r2SCAN meta-GGA predicts that the recoil ejection of Cl from the surface of Cu(100), with half a layer of Cl in fourfold hollows (c(2×2)) (kick along the outward normal to the Cl atom, which has 4 Cl-Cu bonds to the surface and is outermost, 1.01 nm² cell at 0 K) has a mean length of its Cl-Cu bonds to the surface (before the kick) of 2.44 Å, a Bader charge on the kicked Cl atom before the kick of -0.53 e and an average Bader charge on the bonded Cu neighbours prior to recoil of 0.25 e.